DFT results

compound & space group & system & functional & remark & energy of formation [eV per atom] & experiment \\
\hline
HfTaC2 & P4/mmm, no. 123 & superlattice period 1 + 1 & PET-OMat-S (machine-learned potential) & - & -0.85 & - \\
RhCuAl2 & P4/mmm & - & DFT-PBEsol & - & -0.66 & - \\
NaLi2Sb & Fm-3m, no. 225 & - & DFT (LDA) & - & -0.63 & - \\
HfPtSi & F-43m, no. 216 & - & vdW-DF-cx & - & -1.00 & - \\
Ag2CuAl & I-4m2, no. 119 & - & PET-MAD-S 1.6 (machine-learned potential) & - & -0.01 & - \\
Y3Tl2Zn & P-3m1, no. 164 & - & DFT (LDA) & - & -0.45 & - \\
purple plague (gold dialuminide) & - & - & DFT-PBE & - & -0.43 & formation enthalpy = -30.2 kcal/mol (298 K) \\
Sr2CaNSb & P4/mmm, no. 123 & - & LAK & - & -1.05 & - \\
TiAgAl2 & P-6m2, no. 187 & - & PET-OMat-S (machine-learned potential) & - & -0.21 & - \\
In3Sn & I4/mmm & - & PET-OMat-S (machine-learned potential) & - & -0.01 & - \\
InAl2P2As & I-4m2 & - & DFT-PBEsol & - & -0.40 & - \\
NaHgF2 & R-3m, no. 166 & - & r²SCAN+D3(BJ) & doubtful: it includes the strain energy of another functional's geometry & -1.94 & - \\